Simulation summary

Formula; Symmetry; Case; Functional; Remark; Result
Cs2CaSnI6; P21/c; -; r²SCAN+rVV10; -; magnetic moment per atom 0.0 μB/atom
Ba3Ge2N4; C2/m; -; DFT (r2SCAN); -; enthalpy of formation -0.5 eV per atom
SrCaNi2B2N2; Pmma; -; r²SCAN+rVV10; -; magnetic moment per atom 0.0 μB/atom
CaCoSi2; Cmcm; (110) surface, no spin; DFT (r2SCAN); -; surface formation energy 1.2 J m⁻²
Ba4SrGe3; I4/mcm; -; DFT (PBEsol); -; "ρ_calc 5.02 g/cm^3; ΔE vs. competing phases 22 meV atom⁻¹; total DOS at the Fermi energy 0.22 per eV per atom"
NiIn16Sn16O55; P-43m; -; DFT (r2SCAN); -; magnetic moment per atom 0.0 μB/atom
PtAuSn2; P-3m1; -; r²SCAN+rVV10; -; "ρ_calc 12.34 g/cm^3; ΔE vs. competing phases 10 meV atom⁻¹; energy of cohesion 4.58 eV per atom; total DOS at the Fermi energy 0.44 per eV per atom"
CuCr2N3; R-3m; -; hybrid DFT (HSE06); -; calculated energy band gap 0.0 eV
LaPd11Ag24; Cm; -; DFT (r2SCAN); -; atomic volume 17 Å³/atom
SrSn3Nb8O24; C2; -; G0W0@r²SCAN, before the exciton; -; calculated QP gap Eg (G₀W₀, no e–h interaction) 3.39 eV
Ta13W6Pb; I4/mmm; -; DFT (PBEsol); -; atomic volume 18 Å³/atom
MnFe; Pm-3m; -; DFT (r2SCAN); -; magnetic moment per atom 0.0 μB/atom
In7Ga16ReN24; Pm; -; hybrid DFT (HSE06); the magnetic order is undecided; "max. atomic moment 0.12 μB; μ0M 0.00 T"
TiTa35InSi17C18; P3m1; -; DFT (r2SCAN); -; calculated energy band gap 0.0 eV
Ti20S21; Pmm2; -; r²SCAN+rVV10; -; atomic volume 15 Å³/atom
Fe7Ga; I4/mmm; (100) surface; DFT (r2SCAN); -; surface formation energy 2.3 J m⁻²